Mg₁₀Ga₄H (I222), no spin / r2SCAN / ΔEf: -0.09 eV atom⁻¹